| Crystal | Method | ΔrS(298 K, 1 bar) [J/(mol K)] | ZPE contribution to the enthalpy of reaction [kJ mol⁻¹] |
|---|---|---|---|
| vapor-phase SiF2 insertion into a bond of GeH4 producing GeH3SiHF2 | ωB97X-D3(BJ) | -132.8 | 10.2 |